DFT results

CsCl-type IrAl, external pressure of 5 GPa
functional: PBEsol
remark: doubtful
density of states within about 0.2 eV of the Fermi energy: 0.251 states/eV per atom

rutile iridium oxide, biaxially strained by +2.4% in the (001) plane, cell otherwise fixed
functional: LDA
density of states within about 0.2 eV of the Fermi energy: 0.515 states/eV per atom